1. SiGe (space group R-3m), -0.5% biaxial strain in the (11-20) plane: GFN1-xTB (tight binding) minimum optical phonon frequency ω_min at the Γ point (imaginary modes negative) 63.60 cm-1
2. Cd5HgTe6 (space group C2/m): PET-MAD-S 1.6 (machine-learned potential) minimum optical phonon frequency ω_min at the Γ point (imaginary modes negative) -63.03 cm-1
3. Cd3S2Te (space group P3m1): Stillinger-Weber (force field) minimum optical phonon frequency ω_min at the Γ point (imaginary modes negative) 58.50 cm-1
4. ordered W0.25Mo0.75N (space group P-6m2): PBEsol minimum optical phonon frequency ω_min at the Γ point (imaginary modes negative) 112.3 cm-1
5. alpha-tin(II) oxide (space group P4/nmm), uniaxial strain ε = +1.6% along [001]: PBE+D3(BJ) minimum optical phonon frequency ω_min at the Γ point (imaginary modes negative) 110.2 cm-1
6. h-scandium(III) nitride: PBEsol minimum optical phonon frequency ω_min at the Γ point (imaginary modes negative) 246.0 cm-1
7. thallium arsenic selenide (space group R3m): r2SCAN minimum optical phonon frequency ω_min at the Γ point (imaginary modes negative) 18.93 cm-1
8. Hf2TiMoSi4 (space group Pmmm): PET-MAD-S 1.6 (machine-learned potential) minimum optical phonon frequency ω_min at the Γ point (imaginary modes negative) -128.1 cm-1
9. YGaN2 (space group I41/amd): r2SCAN minimum optical phonon frequency ω_min at the Γ point (imaginary modes negative) -255.8 cm-1
10. In2AlSb2As (space group P3m1), (0001)-plane biaxial strain: +2.4%, cell clamped out of plane: r2SCAN minimum optical phonon frequency ω_min at the Γ point (imaginary modes negative) 35.60 cm-1
11. Ga3SbSeTe5 (space group Cm): PET-OMat-S (machine-learned potential) minimum optical phonon frequency ω_min at the Γ point (imaginary modes negative) -32.76 cm-1
12. In6AlP3Sb4 (space group R3m), pressurized to 1.5 GPa: PBEsol minimum optical phonon frequency ω_min at the Γ point (imaginary modes negative) 20.90 cm-1
13. ordered AlP0.8As0.2 (space group I-4), in the unit cell of Al5P4Sb: PBEsol minimum optical phonon frequency ω_min at the Γ point (imaginary modes negative) 137.4 cm-1
14. Ga4P3As (space group P-4m2), -2.4% biaxial strain in the (001) plane, other dimensions held: LDA minimum optical phonon frequency ω_min at the Γ point (imaginary modes negative) 69.48 cm-1
15. ordered Hg0.25Cd0.75S0.75Se0.25 (space group P3m1): MACE-MPA-0 (machine-learned potential) minimum optical phonon frequency ω_min at the Γ point (imaginary modes negative) 25.54 cm-1
16. AgCuCl2 (space group P3m1): GFN1-xTB (tight binding) minimum optical phonon frequency ω_min at the Γ point (imaginary modes negative) 40.93 cm-1